First-principles data

Compound; Method; Remark; Result
coherently strained Nb film on bare TiC(100); rev-vdW-DF2; "the same calculation in r2SCAN+rVV10 missed its lab check on wetting; the program warned about an electronic state"; binding energy per atom of the first monolayer against free atoms (positive if bound) 6.83 eV
epitaxial Pt film lattice-matched in plane to single-layer WS2; DFT-PBEsol; "the same calculation in r2SCAN+rVV10 missed its lab check on wetting; the program warned about an electronic state"; binding energy per atom of the first monolayer against free atoms (positive if bound) 4.39 eV
Nb grown pseudomorphically on Rh(100); DFT-PBEsol; "the same calculation in r2SCAN+rVV10 missed its lab check on wetting; the program warned about an electronic state"; binding energy per atom of the first monolayer against free atoms (positive if bound) 7.95 eV
Co grown pseudomorphically on Pd(110); r²SCAN+rVV10; "this method missed its lab check on wetting; the program warned about an electronic state; the slab's magnetism may be an artefact"; binding energy per atom of the first monolayer against free atoms (positive if bound) 4.84 eV
pseudomorphic nickel on TiN(111) with a complete oxygen monolayer in the next nitrogen sites; rev-vdW-DF2; "the same calculation in r2SCAN+rVV10 missed its lab check on wetting; the program warned about an electronic state; an idealized termination"; binding energy per atom of the first monolayer against free atoms (positive if bound) 3.13 eV
epitaxial Nb film lattice-matched in plane to single-layer WSe2; DFT-PBEsol; "the same calculation in r2SCAN+rVV10 missed its lab check on wetting; the program warned about an electronic state"; binding energy per atom of the first monolayer against free atoms (positive if bound) 5.16 eV
Pd grown pseudomorphically on Pt(111); r²SCAN+rVV10; "this method missed its lab check on wetting; the slab's magnetism may be an artefact"; "binding energy per atom of the first monolayer against free atoms (positive if bound) 4.51 eV; energy per atom to bury the first monolayer under the substrate's top layer -0.08 eV"
pseudomorphic Pt on bare TiN(111), ending in Ti; DFT-PBEsol; "the same calculation in r2SCAN+rVV10 missed its lab check on wetting; the program warned about an electronic state; the slab's magnetism may be an artefact"; binding energy per atom of the first monolayer against free atoms (positive if bound) 7.68 eV
Ni grown pseudomorphically on Ag(100); rev-vdW-DF2; "the same calculation in r2SCAN+rVV10 missed its lab check on wetting; the program warned about an electronic state"; binding energy per atom of the first monolayer against free atoms (positive if bound) 3.67 eV
Pt grown pseudomorphically on Al(111); rev-vdW-DF2; "the same calculation in r2SCAN+rVV10 missed its lab check on wetting; the program warned about an electronic state"; binding energy per atom of the first monolayer against free atoms (positive if bound) 6.70 eV
pseudomorphic Nb on Pt(100); rev-vdW-DF2; "the same calculation in r2SCAN+rVV10 missed its lab check on wetting; the program warned about an electronic state"; binding energy per atom of the first monolayer against free atoms (positive if bound) 7.71 eV
V grown pseudomorphically on Al(110); DFT-PBEsol; "the same calculation in r2SCAN+rVV10 missed its lab check on wetting; the program warned about an electronic state"; binding energy per atom of the first monolayer against free atoms (positive if bound) 4.90 eV
coherent epitaxial Nb layer on the clean WC(0001) surface with W as the outermost substrate layer; DFT-PBEsol; "the same calculation in r2SCAN+rVV10 missed its lab check on wetting; the program warned about an electronic state"; binding energy per atom of the first monolayer against free atoms (positive if bound) 7.77 eV
pseudomorphic V on bare MgO(100); rev-vdW-DF2; "the same calculation in r2SCAN+rVV10 missed its lab check on wetting; the program warned about an electronic state"; binding energy per atom of the first monolayer against free atoms (positive if bound) 3.19 eV
Nb grown pseudomorphically on Ir(111); DFT-PBEsol; "the same calculation in r2SCAN+rVV10 missed its lab check on wetting; the program warned about an electronic state"; binding energy per atom of the first monolayer against free atoms (positive if bound) 7.87 eV
V grown pseudomorphically on Ta(110); rev-vdW-DF2; "the same calculation in r2SCAN+rVV10 missed its lab check on wetting; the program warned about an electronic state"; binding energy per atom of the first monolayer against free atoms (positive if bound) 5.33 eV